DFT results

Crystal; Symmetry; Functional; Average distance from Fe to its 6 nearest neighbors [Å]
FeTaO4; C2/m; GGA-PBE; 2.072